compound & symmetry & theory & result \\
\hline
rhombohedral HgCd$_{5}$S$_{4}$Te$_{2}$ & R3, no. 146 & HSE06 & lowest optical phonon frequency at Γ (imaginary shown as negative) 33.40 cm^-1 \\
orthorhombic SiGe & Imm2, no. 44 & PBEsol & enthalpy of formation 0.01 eV atom⁻¹ \\
trigonal LaAl$_{2}$LuO$_{6}$ & P3m1, no. 156 & PBEsol & static k value 16.3 \\
La2Rh3Ge & R-3m & PBEsol & density of states within about 0.2 eV of the Fermi energy 0.519 states/eV per atom \\